- cubic AlMo3 (Pm-3n), interstitial He diffusion: RPBE on rescaled r2SCAN geometries (remark: not checked against measurements) 3D migration energy barrier E_m without zero-point correction 0.21 eV, energy barrier to diffusion in 3D with zero-point vibrational energy from r2SCAN 0.20 eV
- the product complex of the gas-phase ligand exchange Hf(N(CH3)2)3Cp + Al(CH3)3 → Hf(N(CH3)2)2(CH3)Cp + Al(N(CH3)2)(CH3)2, singlet: r2SCAN-D4//ωB97X-D3(BJ) (remark: not checked against measurements) enthalpy relative to the separated reactants at 298 K -121.7 kJ mol⁻¹
- a-Ga2O3, H atom (neighbours Ga at 1.59 Å (which has 4 O); nearest O at 2.40 and 2.61 Å) at an O vacancy holding one H (charge -1; as H on metal; the missing O was bonded to 3 Ga; nearest metals Ga at 1.4 Å, Ga at 1.5 Å, Ga at 2.6 Å, Ga at 2.8 Å and Ga at 3.4 Å): LAK on r2SCAN geometries (remark: such values missed their lab check, which had only other elements; a learned potential made the glass; the structure isn't a minimum in HSE06; metals trap two of the electrons) ²H NMR quadrupolar coupling parameter C_Q 0.069 MHz, quadrupole asymmetry parameter η 0.07
- O atom transfer from adsorbed CH3C(O)CHC(CH2)O to the Al-terminated NiAl(100) surface, leaving CH3CCHC(CH2)O*: harmonic transition-state theory on rev-vdW-DF2 (remark: this method missed its lab check on barriers) log10(k_1/s⁻¹), forward step, T = 200 °C 8.2, log10(k_1/s⁻¹), forward step, T = 300 °C 9.1, log10(k_1/s⁻¹), forward step, T = 400 °C 9.7, lg(k_rev/s⁻¹) at 300 °C, site-normalised, unit coverages 5.3
- w-AlN, Sr substituting for Al, charge +2, spin 3/2, about Cs symmetry, nucleus: Al with 4 N at 1.87 to 1.92 Å, 1.92 Å from the atom with the most spin: r2SCAN on HSE06 geometries (remark: the ground state is unsure) ²⁷Al nuclear quadrupole coupling constant (NQCC) 7.10 MHz, Voronoi spin population of the atom -0.005 electrons
- Si3N4 on the polar planes of GaN, N atom (bonded to 4 Si at 1.75 to 1.93 Å; 2.1 Å from the defect's centre; 4.2 Å into the amorphous Si3N4 from the interface at the N face (000-1) of GaN) at an N vacancy (charge +1; 4.0 Å into the amorphous Si3N4 from the interface at the N face (000-1) of GaN) in a stack: HSE06 hybrid DFT (remark: one small model of the interface) ground-state N partial charge from intrinsic atomic orbitals -1.02 e
- (101)-oriented alpha-cristobalite SiO2 with 4.9 Q3 Si-OH surface sites per nm², band of the O-H stretch of weakly hydrogen-bonded OH bonded to Si (the higher in wavenumber of 2 such; 3 modes per cell) at the reacting site before the step O-HfCl3* + Me2NNH2 → O-HfCl2(NHNMe2)* + HCl (earlier: HfCl4 binds at O-H and loses Cl as HCl), 1.6 nm² cell: DFT (PBEsol) (remark: such values missed their lab check in r2SCAN+rVV10) mean harmonic wavenumber weighted by IR intensity 3593 1/cm
- 4H-SiC (P63mc), S on C's site next to interstitial N, 4H polytype, charge -1, Cs symmetry, atom: the defect's N, with 4 Si as neighbours: r2SCAN meta-GGA on-site IFC along the stiffest principal axis (rest of the lattice fixed) 39.1 eV/Å², on-site force constant along the intermediate principal axis (all other atoms fixed) 28.6 eV/Å², lowest eigenvalue of the single-atom Hessian (all other atoms frozen) 21.8 eV/Å²
- pristine GaAs (110) facet, N atom (bonded to 2 C and Zr; one of 2 alike) of intact adsorbed ZrCp(NMe2)3, coverage 0.74 per nm²: PBEsol ΔSCF on r2SCAN+rVV10 geometries (remark: its lab check passed, but had no case like this) E_B(N 1s) (adsorbate-free surface E_vac = 0, calibrated to one experimental line) 403.03 eV
- bare (111)-oriented aluminum surface, surface Al atom (bonded to 8 Al, and to Si of the adsorbate; 0.1 Å above the adsorbate-free surface's top heavy atom; one of 2 alike) beside the adsorbed product of the step SiH2Cl* → SiH2* + Cl* (earlier: SiH2Cl2 dissociates at its bond to Cl), coverage 0.91 per nm²: PBEsol ΔSCF on r2SCAN+rVV10 geometries (remark: its lab check passed, but had no case like this; the product may have lower forms) Al 2p3/2 binding energy (referenced to the Fermi level, calibrated to one measured line) 72.59 eV, binding energy offset of the aluminum 2p3/2 photoemission peak from the substrate's own peak -0.06 eV
- substrate-free alpha-Al2O3 film (R-3c corundum) with (0001) orientation and 7 layers of cations, indexed on a 4.8 × 4.8 × 13.0 Å cell, 2×2 cell, bare, doped with 1 In for Al per 78 Å² cell, dopants in the outermost cation layer: r2SCAN on r2SCAN+rVV10 geometries (remark: not checked against measurements) solution energy (taking up bixbyite In2O3 and giving off corundum) 0.790 eV per In, Δ(E_vac,near − E_vac,far) on doping (faces near to and far from the dopants) -0.51 eV
- gaseous CF2ICF2I, name: tetrafluoro-1,2-diiodoethane: binary-encounter-Bethe (BEB) theory on Hartree-Fock orbitals with an ωB97M-V threshold (remark: this method missed its lab check) peak electron-impact TICS 15.2 Å²
- NiCl adsorbed on Ni-terminated δ-Ni2Si(100) (axes b < a < c) precovered with 5.7 I per nm², 1.05 nm² cell: r2SCAN+rVV10//rev-vdW-DF2 (remark: the same calculation in rev-vdW-DF2 missed its lab check on clean surfaces) formation energy relative to Ni(s), HCl(g) and H2(g) -1.65 eV, change in adsorbate binding energy from the clean surface (positive = weakened, negative = strengthened) -0.20 eV
- bare MgO(100), surface Mg atom (bonded to 5 O, and to O of the adsorbate; 0.1 Å above the adsorbate-free surface's top heavy atom; one of 2 alike) beside reacted hexafluoroacetylacetone (enol) (split into C5HF6O2 (on Mg) and H (on O)), coverage 0.71 per nm²: r2SCAN ΔSCF on r2SCAN+rVV10 geometries (remark: its lab check passed, but had no case like this; its calibration, in a metal, may not carry over; other products may be lower) E_B(Mg 2p3/2) (adsorbate-free surface E_vac = 0, calibrated to one experimental line) 54.02 eV
- bixbyite In2O3, Al–Zn complex (Al_In–Zn_In), charge 0, spin 1/2, on the In site with 6 O at a mean 2.18 Å and the In site with 6 O at a mean 2.19 Å, about C1 symmetry, nucleus: Zn with 4 O at 2.01 to 2.14 Å, part of the defect, 2.65 Å from the atom with the most spin: PBEsol on HSE06 geometries (remark: a lower, rearranged state exists; the isotropic part lacks core polarization) isotropic hyperfine coupling constant of ⁶⁷Zn -11.6 MHz, ⁶⁷Zn anisotropic hyperfine constant b (A∥ = a + 2b) 2.28 MHz
- MgAl2O4 spinel (Fd-3m), Bi on Mg's site: r2SCAN with HSE06 band edges (remark: spin-orbit coupling matters here, and is left out; the host's gap may be too narrow) trap level E_t − E_v (+1/+2) 1.66 eV, trap depth E_c − E_t (+1/+2) 5.53 eV, trap level E_t − E_v (0/+1) 5.89 eV, trap depth E_c − E_t (0/+1) 1.29 eV, trap level E_t − E_v (-1/0) 6.63 eV, trap depth E_c − E_t (-1/0) 0.55 eV
- amorphous In-Ga oxide (In:Ga = 1:1), O atom (bonded to 3 In and 1 Ga; 3.21 Å from the defect) at an O vacancy (charge +2; the missing O was bonded to 1 In and 2 Ga; nearest metals Ga at 1.8 Å, Ga at 2.3 Å, In at 2.5 Å, In at 3.1 Å and In at 3.4 Å): r2SCAN meta-GGA (remark: such values missed their lab check; a learned potential made the glass; the sign means little, as η is near 1) C_Q (e²qQ/h) of ¹⁷O -2.71 MHz, quadrupole asymmetry parameter η 0.94
- amorphous SrTiO3, reaction Sr-O + HCl → Sr-Cl + H-O of one molecule with one Sr-O bond, at one 2.44 Å bond picked for a low product, with the attacked Sr bonded to 7 O, and the leaving O to 1 Ti and 3 Sr at angles of 100°, 105° and 111° to the bond: r2SCAN+rVV10 (remark: a learned potential made the glass; the molecule splits at another bond first; the attacked bond doesn't fully break) theoretical E_g(Γ) of the product cell 3.15 eV
- tetragonal AlTiN2 (I41/amd), vanadium in an interstitial position, an ordered alloy: r2SCAN meta-GGA (remark: not checked against measurements; a lower, disordered structure isn't counted; it pushes an atom of Al off its site) dissolution energy of V, referenced to bulk V 8.43 eV
- gaseous LiMg(hmds)3, from the crystal with space group P-1, 2 formula units per primitive cell: rev-vdW-DF2 dipole moment 5.65 D, d_avg(Mg–N) 2.065 Å, d_avg(Li–N) 2.006 Å, mean bridged Li-Mg distance 2.647 Å
- SiClN(CH3)2* decomposition to N(CH3)2* and SiCl* over the Si-terminated (210) facet of HfSi (lattice parameters ordered b < c < a): optB88-vdW//rev-vdW-DF2 (remark: the same calculation in rev-vdW-DF2 missed its lab check) E_a from the adsorbed reactant 0.85 eV
- a shorted capacitor of polar (Pca21) Hf0.5Zr0.5O2 (001) between W(110) electrodes, 8 cation planes thick, ordered alloy, bcc W strained to fit the film, abrupt single-domain model, polarization counted from cubic fluorite, with Mg in place of all the outermost cations and 1 O removed for each outermost cation at its top interface, at the bottom electrode: PBEsol with a finer k-mesh on r2SCAN+rVV10 geometries (remark: the same calculation in r2SCAN+rVV10 missed its lab check; includes any change in the interface's bonding) change in electron barrier height on polarisation reversal (pointing away from the electrode minus towards it) -0.28 eV
- amorphous InGaZnO4 with 6.9 OH per nm², band of the Al-Cl stretch of Cl bonded to Al (one mode per cell) at the reacting site after the step O-AlCl2* + H2O → O-AlCl(OH)* + HCl (earlier: AlCl3 monomer binds at O-H and loses Cl as HCl), 1.2 nm² cell: rev-vdW-DF2 (remark: not checked against measurements; one small patch, and a learned potential made the glass; the product may have lower forms) IR band intensity per simulation cell (electric field along the surface normal) 20 km/mol
- bare ZnS(110) (zinc-blende phase), etch step CH3F(g) → CH3 (on 1 S) + F (on 1 Zn) (CH3F breaking its C-F bond), 1.22 nm² cell: RPBE//r2SCAN+rVV10 (remark: not checked against measurements) adsorption energy before reaction (negative if bound) 0.04 eV, reaction energy with the separated reactants as the zero of energy 0.15 eV
- amorphous In-Ga-Zn oxide (In:Ga:Zn = 3:1:1), In atom (bonded to 6 O at 2.12 to 2.25 Å) (the higher in coupling of 2 such), defect-free, quenched sample 7: LAK on r2SCAN geometries (remark: such values missed their lab check, which had only other elements; a learned potential made the glass) ¹¹⁵In nuclear quadrupole coupling constant (C_Q) 115 MHz
- 2H-MoS2 (space group P63/mmc) with Fe replacing 4.17% of the Mo atoms (7.7×10²⁰ cm⁻³), bulk layered crystal, periodic array of neutral dopants, at the undoped r2SCAN+rVV10 lattice, site symmetry mm2, no spin-orbit coupling: r2SCAN on r2SCAN+rVV10 geometries (remark: not checked against measurements; another form is close in energy, and other methods may prefer it; one dopant per cell can't show mixed charge states) number of delocalized host-band carriers per dopant atom 0.00
- cubic CoSi2 (Fm-3m), Sn on Si's site near Si on Co's site: DFT (PBEsol) (remark: not checked against measurements) formation energy relative to that of Sn on Co's site -0.39 eV
- amorphous In-Ga-Zn oxide (In:Ga:Zn = 1:4:1), O atom (bonded to 2 Ga and 1 Zn; 2.96 Å from the defect) at interstitial H (charge -1; as a hydroxyl; nearest metals Zn at 2.7 Å, In at 2.7 Å, In at 3.1 Å, Zn at 3.2 Å and Ga at 3.3 Å): r2SCAN meta-GGA (remark: not checked against measurements; a learned potential made the glass; metals trap two of the electrons, and in HSE06 such forms are almost never as stable as charge +1; without the cell's charged background, about 0.2 eV higher per unit of positive charge; with the core hole its sign may differ) initial-state ΔBE(O 1s) vs. the O mean in the defect-free film 0.26 eV, O 1s binding energy shift in the initial-state approximation, relative to the same atom without the defect 0.03 eV
- Li on W's site in amorphous W4N, mean over sites: PBEsol on r2SCAN geometries (remark: not checked against measurements; a learned potential made the glass; some hops don't start from their lowest state; only 1 site gave a value; sites were chosen for an easy hop of the host's atom) dopant–vacancy pair binding energy, adjacent W vacancy, positive if attractive 0.54 eV, E_m into a neighbouring V_W 0.10 eV, activation energy of the vacancy hop relative to that of W itself (difference in barriers minus vacancy binding) -0.98 eV
- monoclinic HfO2 (P21/c), Ba on Hf's site next to Nb on Hf's site, charge 0, spin 1/2, about C1 symmetry, nucleus: O with 1 O at 2.04 Å and 4 Hf at 2.13 to 2.77 Å, with the most spin: DD-PBE0 on HSE06 geometries (remark: this charge is never the stable one) isotropic ¹⁷O HFCC -79.3 MHz, axial component of the ¹⁷O hyperfine tensor, (A∥ − A_iso)/2 -86.9 MHz, electric quadrupole interaction constant eQV_zz/h of O-17 -7.42 MHz, Voronoi spin population of the atom 0.527 electrons
- a bilayer of GaSe-type GaInSe2 (Se-Ga-In-Se from the bottom) on SnSe2 in AbC CaaC stacking, sites lettered from the bottom, anions in capitals, strained to a common lattice: optB86b-vdW (remark: not checked against measurements) potential step ΔV (upper minus lower vacuum) -173.2 mV
- a-In-Zn-O (cation ratio In:Zn = 2:1), O atom (bonded to 3 In and 1 Zn; 3.70 Å from the defect) at an O vacancy (charge +2; the missing O was bonded to 3 In and 1 Zn; nearest metals Zn at 2.0 Å, In at 2.4 Å, In at 2.5 Å, In at 2.6 Å and In at 3.3 Å): LAK on r2SCAN geometries (remark: such values missed their lab check; a learned potential made the glass) C_Q (e²qQ/h) of ¹⁷O 2.45 MHz